Simulation summary

Task: estimate the r2SCAN+rVV10 result for a slab model of the orthorhombic Pca21 HfO2 (011) surface (free-standing, 8 cation layers) (polar axis c, with 2 × (F⁻ added on the positive face and O replaced by F on the negative face) per 37 Å² cell) (remark: not checked against measurements; it may have no barrier to the lower form; only metastable; the k-mesh can miss a band edge).
Answer: bulk-referenced electron affinity (positive polarization face) 1.29 eV and electron affinity E_vac − E_C (bulk E_C, surface with negative bound polarization charge) 0.93 eV